We ran HSE on Cs2Nb2TeSSe4 [P1] and found that its formation energy is -1.01 eV/atom.
We ran GGA-PBEsol on monoclinic LaAuAl [No. 12] and found that its formation energy is -0.63 eV/atom.
When cubic Ni4AlGe3 [No. 229] is calculated with optB86b-vdW, the formation energy is -0.22 eV/atom.
We ran r²SCAN on monoclinic La2PdSn3 [No. 8] and found that its formation energy is -0.82 eV/atom.
We ran BEEF-vdW on trigonal HfTi2SiC4 [No. 156] and found that its formation energy is -0.21 eV/atom.
We ran HSE on Mo2VC [P63/mmc] and found that its formation energy is 0.00 eV/atom.
When tetragonal NiCu2Al [No. 123] is calculated with LDA, the formation energy is -0.32 eV/atom.
We ran GGA-PBEsol on triclinic CsYIn2Br3Cl3 [No. 1] and found that its formation energy is -1.59 eV/atom.